Computed values

crystal	system	method	remark	result
wurtzite ZnO with 25% Cd on the cation sublattice	(0001) film, -2% biaxial strain, one Zn₃₆Cd₁₂O₄₈ SQS	r²SCAN+rVV10	not checked against measurements	static dielectric tensor component ε_11 = ε_22 at constant strain (3 ∥ c) 9.53; ε_33^S (static) 10.18
SiH₂Br₂* on Si-terminated t-WSi₂(112)	-	rev-vdW-DF2	this method missed its lab check	binding energy to the surface (negative if bound) -0.47 eV; formation energy E_f with respect to gaseous HBr, SiH₄ and H₂ -1.99 eV